- clean RuAl(110) slab, surface Ru atom (bonded to H, 6 Al and 4 Ru, and to S of the adsorbate; 0.2 Å above the adsorbate-free surface's top heavy atom) beside reacted EtSH (split into C2H5S (on Ru) and H (on Ru)), coverage 1.00 per nm²: RPBE ΔSCF on r2SCAN+rVV10 geometries (remark: its lab check passed, but had no case like this; other products may be lower) ΔBE(Ru 3d5/2) vs. the substrate peak 0.42 eV